Computed values

| Formula | Symmetry | Functional | Compression modulus [GPa] |
|---|---|---|---|
| monoclinic Rh2As2TeSe | P21 | BEEF-vdW | 112 |
| tetragonal SrS3 | P-421m | GGA-PBEsol | 47 |